DFT results

LiO6PtY2 [P2_1/c]; r²SCAN; electron band mass 3.50 m_e
CaCuSb [P6_3/mmc]; HSE06 + spin-orbit coupling; hole effective mass along the heaviest direction 0.47 m_e; hole DOS mass m_dh 0.15 m_e; VB effective density of states at 300 K 1.4e+18 per cm³